Calculated properties

Compound  System  Functional  Remark  Shortest Al–Al bond length [Å]  d_max(Al–Al) [Å]  Surface–adsorbate Al–C bond length [Å]
clean Al(111) surface  surface Al atom (bonded to 9 Al, and to C of the adsorbate; 0.1 Å above the adsorbate-free surface's top heavy atom; one of 2 alike) beside the adsorbed product of the step W(CO)5* → W(CO)4* + CO* (earlier: W(CO)6 dissociates at its bond to CO), adsorbate coverage of 0.91 per nm²  r2SCAN+rVV10  the product may have lower forms  2.78  2.92  2.01